1. V3W5 (P4/mmm, no. 123), neutral vanadium monovacancy (site 1 of 2), 32-site supercell, μ_V at the V-rich limit: HSE06 (remark: doubtful: it includes the strain energy of another functional's geometry) formation enthalpy 4.86 eV